Calculated properties

Q: What does r2SCAN give for monoclinic Sr₃PtZn [No. 11]?
A: The theoretical band gap is 0.0 eV.

Q: What does r2SCAN give for orthorhombic Pd₆Au₅Sn [No. 71]?
A: The states at the Fermi level per eV per atom of its element (Pd 4d) is 0.20, the states at the Fermi level per eV per atom of its element (Au 5d) is 0.094, the states at the Fermi level per eV per atom of its element (Sn 5s) is 0.084 and the states at the Fermi level per eV per atom of its element (Sn 5p) is 0.30.

Task: estimate the r2SCAN result for tetragonal Ca₂Zn₃AlGe₄ [No. 115].
Answer: electrons per atom (filled shells, Ge 4p) 3.7 and band centre from the Fermi level (filled shells, Ge 4p) -3.44 eV

Task: estimate the r2SCAN result for Y2Cu3Sn6 [I4mm].
Answer: interband ε2 (3 eV) 15 and interband ε2 (5 eV) 6.9